Simulation summary

compound, symmetry, functional, result
HfTiRuRh, P4mm, r2SCAN, Hf-site V_zz 2.50 ×10²¹ V/m²; η_Q(Hf) 0.00; magnitude of e²qQ/h at the Hf site 204 MHz; highest Hf NQR frequency 43.6 MHz; Ti-site V_zz 0.10 ×10²¹ V/m²; η_Q(Ti) 0.00
NaDy(SO4)2·H2O, P3121, r2SCAN, Na-site V_zz -1.04 ×10²¹ V/m²; η_Q(Na) 0.72; magnitude of e²qQ/h at the Na site 2.62 MHz; highest Na NQR frequency 1.42 MHz; H-site V_zz 4.19 ×10²¹ V/m²; η_Q(H) 0.12
CaAg4Zn2, I4/mmm, r2SCAN, Zn-site V_zz 0.16 ×10²¹ V/m²; η_Q(Zn) 0.00; magnitude of e²qQ/h at the Zn site 0.484 MHz; highest Zn NQR frequency 0.145 MHz
K3Mg2H7, "I4/mmm, tetragonal", r2SCAN, Mg-site V_zz -0.32 ×10²¹ V/m²; η_Q(Mg) 0.00; magnitude of e²qQ/h at the Mg site 1.52 MHz; highest Mg NQR frequency 0.455 MHz
LaS2, "Pnma, orthorhombic", r2SCAN, La-site V_zz 6.65 ×10²¹ V/m²; η_Q(La) 0.91; magnitude of e²qQ/h at the La site 33.1 MHz; highest La NQR frequency 6.47 MHz
AmZrO3, "Pnma, orthorhombic", r2SCAN, Zr-site V_zz 1.63 ×10²¹ V/m²; η_Q(Zr) 0.88; magnitude of e²qQ/h at the Zr site 6.92 MHz; highest Zr NQR frequency 1.86 MHz
Mg2Co3Ga5, "C2/c, monoclinic", r2SCAN, Mg-site V_zz 1.69 ×10²¹ V/m²; η_Q(Mg) 0.29; magnitude of e²qQ/h at the Mg site 8.13 MHz; highest Mg NQR frequency 2.40 MHz
BaAgScTe3, "P2_1/m, monoclinic", r2SCAN+rVV10, Ag-site V_zz 0.95 ×10²¹ V/m²; η_Q(Ag) 0.15; Ba-site V_zz 3.13 ×10²¹ V/m²; η_Q(Ba) 0.53; magnitude of e²qQ/h at the Ba site 17.9 MHz; highest Ba NQR frequency 9.34 MHz
YZrGe, "P4/nmm, tetragonal", r2SCAN, Y-site V_zz -4.41 ×10²¹ V/m²; η_Q(Y) 0.00; Zr-site V_zz -2.42 ×10²¹ V/m²; η_Q(Zr) 0.00; magnitude of e²qQ/h at the Zr site 10.3 MHz; highest Zr NQR frequency 3.08 MHz
LaRhIn2, "Cmcm, orthorhombic", r2SCAN, In-site V_zz 7.54 ×10²¹ V/m²; η_Q(In) 0.11; magnitude of e²qQ/h at the In site 141 MHz; highest In NQR frequency 23.4 MHz
SrF, "P4/nmm, tetragonal", r2SCAN+rVV10, Sr-site V_zz -3.05 ×10²¹ V/m²; η_Q(Sr) 0.00; magnitude of e²qQ/h at the Sr site 22.5 MHz; highest Sr NQR frequency 3.75 MHz; F-site V_zz 0.33 ×10²¹ V/m²; η_Q(F) 0.00
K3LaSb2O6, P-3m1, r2SCAN, La-site V_zz -4.56 ×10²¹ V/m²; η_Q(La) 0.00; magnitude of e²qQ/h at the La site 22.7 MHz; highest La NQR frequency 4.86 MHz; Sb-site V_zz -31.7 ×10²¹ V/m²; η_Q(Sb) 0.00
Sc2I2Br, "C2/m, monoclinic", r2SCAN+rVV10, Br-site V_zz -5.75 ×10²¹ V/m²; η_Q(Br) 0.79; magnitude of e²qQ/h at the Br site 42.9 MHz; highest Br NQR frequency 23.6 MHz
CaNi2Zn9, "I4_1/amd, tetragonal", r2SCAN, Ca-site V_zz -0.03 ×10²¹ V/m²; Ni-site V_zz 2.16 ×10²¹ V/m²; η_Q(Ni) 0.08; magnitude of e²qQ/h at the Ni site 8.46 MHz; highest Ni NQR frequency 4.24 MHz
MnFeF4, "Pnc2, orthorhombic", r2SCAN+U, Mn-site V_zz -2.38 ×10²¹ V/m²; η_Q(Mn) 0.76; magnitude of e²qQ/h at the Mn site 19.0 MHz; highest Mn NQR frequency 5.23 MHz; Fe-site V_zz 20.8 ×10²¹ V/m²; η_Q(Fe) 0.02
VRu3Ir, P21/m, r2SCAN, V-site V_zz 0.56 ×10²¹ V/m²; η_Q(V) 0.55; magnitude of e²qQ/h at the V site 0.702 MHz; highest V NQR frequency 0.146 MHz